{"compound": "Ti3Ta2V4WO20", "space_group": "Cmm2", "method": "r²SCAN+U", "heat of formation [eV per atom]": -2.89}
{"compound": "CdInAlS4", "space_group": "Imma", "method": "r²SCAN+rVV10", "volumetric mass density [g/cc]": 4.28, "atomization energy per atom [eV per atom]": 3.76}
{"compound": "Nb2CuZn5", "space_group": "P4/mmm, #123", "method": "r²SCAN", "heat of formation [eV per atom]": -0.11}
{"compound": "ScAl3N4", "space_group": "Pmn21, #31", "method": "PBEsol, for one domain at 0 K", "absolute value of the piezoelectric charge constant d33 along the c axis [pC/N]": 15.8}
{"compound": "calcium tetraboride", "space_group": "P4/mbm, #127", "system": "start: r²SCAN", "method": "G0W0 from r²SCAN", "G0W0 electron lifetime at 2 eV [fs]": 4.4, "inelastic mean free path (IMFP) of 2 eV electrons from G₀W₀ [nm]": 2.8, "inelastic lifetime τ of 2 eV holes in the G0W0 approximation [fs]": 4.6, "inelastic mean free path (IMFP) of 2 eV holes from G₀W₀ [nm]": 1.9, "inelastic mean free path (IMFP) of 5 eV electrons from G₀W₀ [nm]": 1.1}
{"compound": "LaNdRhIrO6", "space_group": "Cm", "method": "r²SCAN", "shear elastic modulus [GPa]": 82, "elastic modulus (E) [GPa]": 216}
{"compound": "(01-12) MgNiO3 surface", "space_group": "R-3, #148", "system": "without spin polarization", "method": "r²SCAN+rVV10", "surface formation energy [J m-2]": 1.65}
{"compound": "(20-1) Cs9Sc(BO3)4 surface", "space_group": "C2, #5", "method": "r²SCAN", "surface formation energy [J m-2]": 0.22}
{"compound": "(210) MgGeTeO6 surface", "space_group": "P42nm, #102", "method": "r²SCAN", "remark": "may be polar", "surface formation energy [J m-2]": 1.54}
{"compound": "HfTi4InGaC3", "space_group": "R3m", "method": "r²SCAN", "volumetric mass density [g/cc]": 6.98, "energy above the convex hull of competing phases [meV atom⁻¹]": 14, "atomization energy per atom [eV per atom]": 6.19, "electronic density of states at the Fermi level N(EF) [per eV per atom]": 0.27}
{"compound": "(010) KCo4Te4 surface", "space_group": "Amm2, #38", "method": "r²SCAN", "remark": "perhaps lowered by a distortion", "surface formation energy [J m-2]": 0.48}
{"compound": "potassium cuprate(III)", "space_group": "I41/amd, #141", "method": "r²SCAN+U", "magnetic moment [Bohr magnetons per atom]": 0.00}
{"compound": "Cs2CdTiO4", "space_group": "I-4, #82", "method": "r²SCAN", "heat of formation [eV per atom]": -2.25}
{"compound": "schafarzikite-type zinc antimonite", "system": "temperature: 900, carriers: holes, doping: 19", "method": "r²SCAN", "p-type power factor anisotropy at 900 K (AMSET, best-axis peak over worst-axis value at the same doping)": 2.6, "peak p-type ZT at 900 K with an assumed lattice thermal conductivity": 0.29, "hole deformation potential Ξh [eV]": 1.0, "ion-clamped dielectric constant passed to AMSET": 4.5, "AMSET input static dielectric constant ε0": 10.9, "effective PO phonon energy ħω_PO [meV]": 46}
{"compound": "Al4Ge3O12", "space_group": "C2/m, #12", "system": "temperature: 300", "method": "HSE", "largest eigenvalue of the κl tensor at 300 K (HSE06 + BTE) [W/m·K]": 36.41, "isotopically pure mean κL at 300 K (HSE06, BTE) [W/m·K]": 23.44, "fraction of the scattering of heat-carrying phonons arising from four-phonon (4ph) processes in an HSE06 Boltzmann transport calculation at 300 K [%]": 2.3, "phonon MFP at 50% of cumulative κL at 300 K from the HSE06 Boltzmann transport equation [nm]": 59.5, "aa component of the lattice thermal conductivity tensor at 300 K (phonon Boltzmann equation, DFT-HSE06) [W/m·K]": 16.84, "BTE-calculated LTC along the b axis at 300 K using HSE06 [W/m·K]": 36.41}
{"compound": "(210) Ni8AlGe3 surface", "space_group": "Pm, #6", "system": "without spin polarization", "method": "r²SCAN", "surface formation energy [J m-2]": 1.66}
{"compound": "Sc2HfSe6", "space_group": "P-31m", "method": "r²SCAN+rVV10", "volumetric mass density [g/cc]": 5.57, "energy above the convex hull of competing phases [meV atom⁻¹]": 161, "atomization energy per atom [eV per atom]": 4.94, "electronic density of states at the Fermi level N(EF) [per eV per atom]": 0.49}
{"compound": "BaCd2Sb2", "space_group": "P63/mmc, #194", "method": "r²SCAN", "magnetic moment [Bohr magnetons per atom]": 0.00}
{"compound": "Bi2Ta3Nb3S12", "space_group": "P321", "system": "temperature: 300", "method": "Boltzmann equation in r²SCAN", "remark": "without scattering by electrons", "BTE-calculated mean phonon thermal conductivity κph at 300 K using the r²SCAN functional [W/m·K]": 6.86, "smallest principal value of the lattice thermal conductivity tensor at 300 K calculated with the r²SCAN functional [W/m·K]": 2.22, "κph anisotropy (most conductive over least conductive direction) at T = 300 K in r2SCAN": 4.1}
{"compound": "Ba2Ti6O", "space_group": "P-3m1, #164", "method": "GGA-PBEsol", "heat of formation [eV per atom]": -0.02}
{"compound": "SnAs3", "space_group": "Pnnm, #58", "system": "temperature: 300", "method": "Boltzmann equation in r²SCAN", "BTE-calculated mean phonon thermal conductivity κph at 300 K using the r²SCAN functional [W/m·K]": 7.37, "smallest principal value of the lattice thermal conductivity tensor at 300 K calculated with the r²SCAN functional [W/m·K]": 1.64, "κph anisotropy (most conductive over least conductive direction) at T = 300 K in r2SCAN": 10.7, "mode-averaged phonon linewidth normalized by frequency at 300 K with the r2SCAN meta-GGA [%]": 0.6, "coherence fraction κC/(κP + κC) at 300 K from r2SCAN BTE calculations [%]": 0.91}
{"compound": "KBa6Nb3O13", "space_group": "P4mm, #99", "method": "r²SCAN", "volumetric mass density [g/cc]": 5.95, "atomization energy per atom [eV per atom]": 5.95, "electronic density of states at the Fermi level N(EF) [per eV per atom]": 0.13}
{"compound": "Sc5Zr3N8", "space_group": "R-3m", "method": "isotropic Eliashberg theory in r²SCAN", "superconducting transition temperature from isotropic Eliashberg theory [K]": 0.4}
{"compound": "AlSb", "space_group": "Pm-3n", "system": "(111) surface", "method": "r²SCAN", "surface formation energy [J m-2]": 0.33}